Computed values

Formula, Symmetry, Theory, Mean density of states in a window of roughly ±0.2 eV centred on EF [states/eV per atom]
rhombohedral Ti2V2C3, R3m, PBEsol, 0.489
rhombohedral Mg4Pt2PdIn, R-3m, SOGGA11, 0.283